Simulation summary

r²SCAN gives Ti3Al3La5O18 (011) (space group P-1) a surface energy σ of 1.2 J m-2.
r²SCAN+rVV10 gives Al2MgTe4 (211) (space group I-4) a surface energy σ of 0.6 J m-2.
GGA-PBEsol gives GaHfPd2 (10-16) (space group P63/mmc) a surface energy σ of 1.9 J m-2.
r²SCAN predicts that CuLi2SbS4 (101) (space group I-42m) (remark: may be polar) has a surface energy σ of 0.5 J m-2.
r²SCAN predicts that the (210) facet of dicobalt silicide (Co2Si) (space group Pnma) has a surface energy σ of 2.1 J m-2.
r²SCAN gives the (131) surface of LiZr2N3 (space group C2/m) a surface energy σ of 1.2 J m-2.
r²SCAN gives Re3ScN6 (11-23) (space group P6322) (remark: may be polar) a surface energy σ of 2.2 J m-2.
r²SCAN+rVV10 gives Bi3Sr3Ba4KTe3 (3-1-21) (space group R3) a surface energy σ of 0.6 J m-2.
r²SCAN gives the (100) surface of In14Ge6TeS28 (space group P-1) a surface energy σ of 0.3 J m-2.
r²SCAN gives Ti2HfSbN2 (10-12) (space group P63/mmc) a surface energy σ of 1.2 J m-2.
r²SCAN gives NiCo2Nb2TiSi3 (100) (space group Pnma) (no spin) a surface energy σ of 3.0 J m-2.
r²SCAN+U+rVV10 gives the (10-3) surface of Ba2VI6 (space group P21/c) a surface energy σ of 0.3 J m-2.